Simulation summary

We ran r²SCAN on GaO (space group Immm) and found that its maximum phonon frequency is 661 cm⁻¹, its maximum ωLO(Γ) is 616 cm⁻¹, its phonon band centre is 326 cm⁻¹, its Debye temperature θD from the average phonon frequency is 625 K, its largest gap in the vibrational density of states (VDOS) is 0 cm⁻¹ and its zero-point vibrational energy (ZPVE) is 60.5 meV atom⁻¹.

We ran r²SCAN on Li3GdP2 (space group P-3m1) and found that its maximum phonon frequency is 487 cm⁻¹, its maximum ωLO(Γ) is 477 cm⁻¹, its phonon band centre is 271 cm⁻¹, its Debye temperature θD from the average phonon frequency is 520 K, its largest gap in the vibrational density of states (VDOS) is 28 cm⁻¹ and its zero-point vibrational energy (ZPVE) is 50.4 meV atom⁻¹.